a Si dangling bond (backed by two Si and one O) near the interface of SiO2 on Si(001), 1.2 Å into the Si from interface 1, total charge 0, reaction: Si-H + H′2 → Si-H′ + HH′; r²SCAN + harmonic transition-state theory (remark: one path at one site in one model; only H's modes are counted; no tunnelling; the same calculation in HSE06 missed its lab check); H/D KIE for the forward step at 125 °C 2.1; H/D KIE for the forward step at 400 °C 2.1; kinetic isotope effect on the reverse rate constant, k<sub>H</sub>/k<sub>D</sub>, at 125 °C 2.7; kinetic isotope effect on the reverse rate constant, k<sub>H</sub>/k<sub>D</sub>, at 400 °C 2.2
Si dangling bond with mixed back-bonding (two C, one N) near nitrided-SiO2-covered 4H-SiC(11-20), 0.6 Å into the 4H-SiC from interface 2, total charge 0, reaction: Si-H + H′2 → Si-H′ + HH′; r²SCAN + harmonic transition-state theory (remark: one path at one site in one model; only H's modes are counted; no tunnelling; the same calculation in HSE06 missed its lab check); H/D KIE for the forward step at 125 °C 2.3; H/D KIE for the forward step at 400 °C 2.1; kinetic isotope effect on the reverse rate constant, k<sub>H</sub>/k<sub>D</sub>, at 125 °C 1.8; kinetic isotope effect on the reverse rate constant, k<sub>H</sub>/k<sub>D</sub>, at 400 °C 1.9
missing O atom near the interface of amorphous SiO<sub>2</sub> with amorphous InGaZnO<sub>4</sub>, 1.3 Å into the amorphous InGaZnO4 from interface 1, total charge 0, reaction: the O vacancy + H2 → 2 H on its cations; r²SCAN + harmonic transition-state theory (remark: one path at one site in one model; only H's modes are counted, with one too many at the saddle; no tunnelling; not checked against measurements); H/D KIE for the forward step at 125 °C 2.0; H/D KIE for the forward step at 400 °C 1.6; kinetic isotope effect on the reverse rate constant, k<sub>H</sub>/k<sub>D</sub>, at 125 °C 1.2; kinetic isotope effect on the reverse rate constant, k<sub>H</sub>/k<sub>D</sub>, at 400 °C 1.1
normal O site near the interface of an amorphous Al<sub>2</sub>O<sub>3</sub> film on amorphous InGa<sub>3</sub>Zn<sub>2</sub>O<sub>8</sub>, 1.6 Å into the amorphous InGa3Zn2O8 from interface 2, total charge +1, reaction: O-H → H on another O, sought towards the channel's middle; r²SCAN + harmonic transition-state theory (remark: one path at one site in one model; only H's modes are counted; no tunnelling; not checked against measurements); H/D KIE for the forward step at 125 °C 4.0; H/D KIE for the forward step at 400 °C 2.5
SiO2 on Si0.75Ge0.25(001) strained to Si, Si dangling bond (backed by two Si and one Ge, a centre of the Pb family) near the interface, 0.9 Å into the Si0.75Ge0.25 from interface 1, total charge 0, reaction: Si• + H2 → Si-H + H; r²SCAN + harmonic transition-state theory (remark: one path at one site in one model; the released atom ends up bonded, not free; only H's modes are counted; no tunnelling; the same calculation in HSE06 missed its lab check); H/D KIE for the forward step at 125 °C 4.9; H/D KIE for the forward step at 400 °C 2.9
near-interface Si dangling bond (back bonds: 2 Si, 1 O) in a HfO<sub>2</sub>/SiO<sub>2</sub>/Si(001) stack, 0.5 Å into the Si from interface 4, the lower (001) face of Si against SiO2, total charge 0, reaction: Si-H + HCl → Si-Cl + H2; r²SCAN + harmonic transition-state theory (remark: one path at one site in one model; only H's modes are counted, with one too many at the saddle; no tunnelling; not checked against measurements); H/D KIE for the forward step at 125 °C 1.0; H/D KIE for the forward step at 400 °C 0.9; kinetic isotope effect on the reverse rate constant, k<sub>H</sub>/k<sub>D</sub>, at 125 °C 1.1; kinetic isotope effect on the reverse rate constant, k<sub>H</sub>/k<sub>D</sub>, at 400 °C 1.0